Computed values

1. clean W(110) surface, reaction Hf(NEtMe)4 → Hf(NEtMe)3* + NEtMe* (Hf(NEtMe)4 = tetrakis(ethylmethylamido)hafnium) at a full inhibitor layer of bis(dimethylamino)dimethylsilane (bound by SiMe2(NMe2)2 → SiC4H12N* + C2H6N*; 1.3 per nm²), 1.48 nm² supercell: optB88-vdW//r2SCAN+rVV10 (remark: not checked against measurements; the inhibitors move aside, over an unknown barrier) ΔE_rxn (separated reactants → adsorbed products) 1.39 eV
2. bond scission of adsorbed AlH2I that gives AlHI* and H* on molybdenum (110): rev-vdW-DF2 (remark: this method puts whole depositions too far uphill; a bond is so stretched that an adsorbate may be little more than its pieces; an adsorbate has partly split) surface reaction energy ΔE, each adsorbate in its own cell -0.07 eV